Task: estimate the hybrid DFT (HSE06) result for BaSi7P10 (P1, triclinic).
Answer: computed direct gap E_g^dir 1.49 eV